Simulation summary

[PBE+D3(BJ)] InAlO3 (space group P6_3/mmc), neutral vacant In site, 30-site supercell: total spin magnetic moment of the cell = 3 μ_B, max. atomic spin moment ms = 0.200 μ_B